| Crystal | Space group | System | Functional | Remark | Result |
|---|---|---|---|---|---|
| AgCa2LiBr6 | R3 | - | PET-OMat-S (machine-learned potential) | without LO-TO splitting | highest optical phonon frequency at Γ 215 cm⁻¹ |
| MgSe | R3m | +1.6% [1-100] uniaxial strain, lateral dimensions fixed | r²SCAN | - | wavenumber of the lowest-lying optical phonon at the Brillouin zone centre (negative if imaginary) 53.83 cm⁻¹ |
| Zn4MgTe5 | I-4m2 | - | r²SCAN | - | low-frequency dielectric constant 10 |
| CsKH2S2 | Pm | +1% biaxial strain in the (100) plane | optB88-vdW | - | computed bandgap 2.9 eV |
| Ga3As2Sb | Pmn21 | - | revTPSS | doubtful: it includes the strain energy of another functional's geometry | heat of formation -0.2 eV/atom |
| Hf8TeSeS2 | Imm2 | - | SevenNet-l3i5 (machine-learned potential) | - | average volume per atom 21 Å3/atom |
| TaNaK2O8 | I-42m | - | r²SCAN | - | hole eff. mass (directional harmonic avg.) 3.443 m_0 |
| Co2ZrP2 | P-3m1 | +1% [11-20] uniaxial strain | GGA-PBEsol | - | wavenumber of the lowest-lying optical phonon at the Brillouin zone centre (negative if imaginary) 170.6 cm⁻¹ |
| GeSn2SiO8 | Cmm2 | - | r²SCAN | - | crystal density 6.285 g/cm3; average nearest-neighbor distance ⟨d_NN⟩ 1.870 Å; a 6.393 Å; lattice parameter b 6.411 Å; lattice parameter c 6.010 Å; average distance from the Ge site to its 6 nearest neighbors 1.914 Å |
| LuNaTe2 | P-3m1 | - | BEEF-vdW | doubtful: the pseudopotential, basis or grid may have caused an error; without LO-TO splitting | highest optical phonon frequency at Γ 146 cm⁻¹ |
| Pd4Ru2Sc3Zr3 | I4/mmm | - | r²SCAN | - | average volume per atom 18 Å3/atom |
| GaIn3Se3S | R3m | at 3 GPa | rVV10 | - | wavenumber of the lowest-lying optical phonon at the Brillouin zone centre (negative if imaginary) 27.36 cm⁻¹ |